| Formula | Symmetry | Theory | Remark | Result |
|---|---|---|---|---|
| MgLiF$_3$ | Pna2$_1$ | r2SCAN | without LO-TO splitting | top zone-centre optical mode 527 cm-1 |
| AlPS4 | P-42c | r²SCAN+D4 | - | theoretical density 2.12 g cm⁻³; energy relative to competing phases -24 meV per atom |
| RuTiGe | Ima2 | r2SCAN | - | theoretical density 8.28 g cm⁻³; energy relative to competing phases 7 meV per atom; energy of cohesion 5.68 eV/atom; total DOS at the Fermi energy 0.30 per eV per atom |
| BaCu2O2 | I41/amd | r²SCAN+rVV10 | - | theoretical density 6.08 g cm⁻³; energy of cohesion 4.76 eV/atom |
| merwinite (tricalcium magnesium disilicate) | - | r2SCAN | - | computed band-gap energy 5.83 eV |
| MgLi$_2$H$_4$ | Cmmm | r2SCAN | - | atomic volume 10.2 Å3/atom |
| IrReAs$_4$ | P2$_1$2$_1$2 | r2SCAN | - | atomic volume 17.4 Å3/atom |
| Al$_2$Ag | I4/mcm | r2SCAN | - | atomic volume 17.4 Å3/atom |
| B2 FeTi | - | linear response in r²SCAN | - | electron-phonon coupling constant λ (r2SCAN) 0.10 |
| ScKOF$_2$ | P4/mmm | r²SCAN+rVV10 | - | formation enthalpy -3.60 eV/atom |
| Nb$_2$CsHO$_5$ | Pna2$_1$ | PBE0 | - | computed band-gap energy 4.34 eV |
| SnMgNa$_2$S$_4$ | I$\bar{4}$2m | r²SCAN, for one domain at 0 K | - | magnitude of d$_{33}$ along [001] 0.0 pC/N |
| SiB$_3$N$_3$H$_4$ | C2 | r²SCAN+rVV10 | - | theoretical density 1.48 g cm⁻³; energy relative to competing phases 12 meV per atom; energy of cohesion 5.07 eV/atom |
| Pb$_7$Ca$_2$F$_{18}$ | P4$_2$/mnm | r2SCAN | - | formation enthalpy -2.92 eV/atom |
| LuLi$_3$F$_6$ | C2 | r²SCAN, of the electrons alone, at long wavelengths | - | birefringence magnitude 0.034; index of refraction (n) 1.427 |
| CrSeBr (chromium selenide bromide) | P4$_2$/mmc | HSE06 | - | computed band-gap energy 0.98 eV |
| SnAl$_6$Ga$_4$ | I4/mmm | r2SCAN | - | solar absorptance α$_s$ (flat surface) 8 %; Q$_{LSP}$ (−ε′/ε″) at 633 nm 2.60; optical reflectivity at a wavelength of 633 nm 91 %; luminous transmittance in daylight (10 nm film) 8 %; reflectivity difference ΔR between polarisations at λ = 633 nm 1 points; average interband ε$_2$ from 800 to 2500 nm 103.7 |
| Be$_4$IBrF$_6$ | C2 | r2SCAN | - | atomic volume 16.9 Å3/atom |
| VThN$_3$ | Ima2 | r2SCAN | - | clamped-ion dielectric permittivity ε(∞) 13.89; minimum optical phonon frequency at q = 0 -73 cm-1; frequency of the highest optical mode at the Γ point (LO–TO splitting included) 891 cm-1 |
| Cd$_2$SrSbAs | P2$_1$/m | r²SCAN+rVV10 | - | magnetization M 0.00 μB/atom |
| AlGaPd | F$\bar{4}$3m | r2SCAN | - | magnetization M 0.00 μB/atom |
| PaScRa$_2$O$_6$ | Fm$\bar{3}$m | r²SCAN+rVV10 | - | formation enthalpy -3.65 eV/atom |
| SrBaNa$_2$H$_6$ | R3 | r2SCAN | - | shear modulus 15.5 GPa; E-modulus 37.1 GPa |
| Cd$_3$Mg$_3$O$_2$ | P$\bar{3}$m1 | r2SCAN | - | theoretical density 6.05 g cm⁻³; energy of cohesion 3.10 eV/atom; total DOS at the Fermi energy 0.177 per eV per atom |